crystal; case; functional; remark; (0/-2) charge transition level above the VBM of 4H-SiC [eV]
undercoordinated C site (three Si neighbors, one dangling bond) to which F has been added near the boundary between SiO2 and the polar planes of 4H-SiC (model 3); 0.9 Å into the 4H-SiC from its (000-1) carbon-face interface with SiO2 (interface 2); hybrid DFT (HSE06); "one site in one model; a lower structure may be missing; a nearby site is lower; a lower state of another sort isn't counted; includes a wider rearrangement of the stack; this method missed its lab check"; 3.01